compound & space group & system & theory & remark & result \\
\hline
cubic LiScIrSb & F$\bar{4}$3m & Na at the Li position, 25% Na substitution & HSE06 & - & lattice parameter a 6.437 angstrom; average nearest-neighbor distance at the 8-coordinate dopant site 2.814 angstrom; relative change in volume per atom 2.133 % \\
trigonal InAl$_{2}$PSb$_{2}$ & P3m1 & - & r2SCAN & doubtful: the gap is so narrow that the bands may be crossed or inverted & theoretical E$_{g}$ (direct) 0.144 eV \\
Sc3ZrPd12 & P4/mmm & Ti substituting for Sc (site 2 of 2), 1 in 6 & r2SCAN & - & substitutional energy 0.77 eV \\
orthorhombic MgScNi(001) & Cmcm & t$_{film}$ = 3.8 Å & HSEsol & - & work function φ 3.56 eV \\
Sr5Zn6 & C2/m & Li substituting for Zn (site 3 of 3), 1 in 18 & PBEsol & - & DOS near E$_{F}$ (about ±0.4 eV) 0.843 states/eV per atom \\
tetragonal RbNaO(100) & P4/nmm & t$_{film}$ = 10.1 Å & PBEsol & - & electron affinity 1.39 eV \\
RuSn4 & Ccce & (110) surface, 5.5 Å film & r2SCAN & doubtful: the reference from which the result counts may be unsound & surface energy per unit area 0.63 J m⁻² \\
rhombohedral Sc$_{13}$Ag$_{13}$S$_{2}$O$_{24}$ & R$\bar{3}$ & middle dopant–dopant configuration & SevenNet-l3i5 (machine-learned potential) & - & E(pair) − E(isolated defects) 1.156 eV \\
In7Te10 & R32 & Ge substituting for In (site 3 of 3), 1 in 14 & PBE0-1/3 & - & cell spin magnetic moment 1 μ_B; maximum local spin moment 0.172 μ_B \\
monoclinic Ta$_{2}$W$_{2}$MoRu$_{5}$ & P2/m & neutral Ta-site vacancy, 30-atom supercell, referenced to the pure elements & MACE-MPA-0 (machine-learned potential) & - & formation enthalpy 1.94 eV \\
cubic Sc$_{2}$IrCo(110) & Fm$\bar{3}$m & t$_{film}$ = 8.9 Å & HSE06 & - & theoretical band gap 0.00 eV \\
cubic MgFe$_{2}$ & Fd$\bar{3}$m & Pb at the Mg position, site fraction 1/8 & MS-PBEl & - & DOS near E$_{F}$ (about ±0.4 eV) 0.851 states/eV per atom; spin polarization ratio near the Fermi energy -21.65 %; cell spin magnetic moment 33.45 μ_B; maximum local spin moment 2.181 μ_B \\
hexagonal BaAuO$_{2}$ & P6$_{3}$/mmc & - & mTASK & doubtful: a missing or small moment may come from starting with too little spin, or none & DOS near E$_{F}$ (about ±0.2 eV) 1.621 states/eV per atom \\
orthorhombic Sr$_{4}$Cu$_{4}$BiSb$_{3}$ & Imm2 & - & PET-OMat-S (machine-learned potential) & - & incompressibility 45 GPa \\
PtPdSi2 & P21/m & under -2% of biaxial strain in the (100) plane (on the ordered crystal's own axes) & optB88-vdW & - & DOS near E$_{F}$ (about ±0.4 eV) 0.245 states/eV per atom \\
Ca2MnO4 & - & (010) film, about 14 Å thick (on the ordered crystal's own axes) & PBEsol+U & - & total magnetic moment per atom 0.43 μ_B/atom \\